{"formula": "ditantalum nitride", "sg": "No. 162", "case": "dissolved Ru, rich limits set by the pure elements or spontaneous vacancies, ignoring other compounds", "xc": "RPBE on r2SCAN geometries", "remark": "not checked against measurements; a lower, disordered structure isn't counted; this route is in doubt", "equilibrium E_a for interstitial diffusion from the ground-state site, Ta-rich [eV]": 5.10, "equilibrium E_a for interstitial diffusion from the ground-state site, N-rich [eV]": 6.27}
{"formula": "the gas-phase reaction HfH4 → HfH3 + H", "xc": "r2SCAN-D4//PBE0-D3(BJ)", "remark": "not checked against measurements", "bond dissociation enthalpy at 298 K [kJ mol⁻¹]": 320.9}
{"formula": "aqueous Al-N scission with HCl as the etching species (Al(OH)2(H2O)-NHAl(OH)2(H2O) cluster for AlN)", "case": "3 further explicit waters, etchant at 1 mol/L, its parts already together, a path on which the metal first binds the new group", "xc": "LC-ωPBE-D3(BJ)/SMD//B3LYP-D4", "remark": "this method missed its lab check; the metal has fewer neighbors than in many solids, so may react far more easily than its film; the metal may hold too few waters; ωB97M-V's barriers on metals are below measured ones; forms with a further bridge, which can be much lower, were left out", "free energy of activation ΔG_act (25 °C, max. rise from reactants or any prior minimum) [kJ mol⁻¹]": 54.8, "log10 of the pseudo-first-order Eyring rate constant per bond in s⁻¹ at 25 °C and 1 mol/L preassociated etchant": 3.2}
{"formula": "amorphous Al2O3 with 7.2 OH per nm²", "case": "reaction O-H* + Hf(NMe2)4 → O-Hf(NMe2)3* + HNMe2 (Hf(NMe2)4 = tetrakis(dimethylamido)hafnium) at a full inhibitor layer of aniline (bound by aniline + OH* → C6H6N* + H2O; 4.5 per nm²), 1.11 nm² cell", "xc": "rev-vdW-DF2//r2SCAN+rVV10", "remark": "not checked against measurements; from a constrained structure, not a true saddle; one patch of a glass that a learned potential made; the slab has a lower form", "apparent activation energy relative to the separated reactants [eV]": 9.80, "ΔE‡ (from the adsorbed state) [eV]": 10.42}